antimonselite (antimony(III) selenide), substitutional Ru impurity at the Sb site ($\mathrm{Ru_{Sb}}$), substitutional on Wyckoff letter c (multiplicity 4), selenium coordination number 5, mean neighbour distance 2.84 Å / r2SCAN+rVV10 (remark: this charge state isn't settled) / minimum Ru–Se interatomic distance in charge state +2: 2.31 angstrom / displacement of Ru from the lattice site in charge state +2: 0.48 angstrom / minimum Ru–Se interatomic distance in charge state +1: 2.35 angstrom / displacement of Ru from the lattice site in charge state +1: 0.36 angstrom / minimum Ru–Se interatomic distance in charge state 0: 2.39 angstrom / displacement of Ru from the lattice site in charge state 0: 0.28 angstrom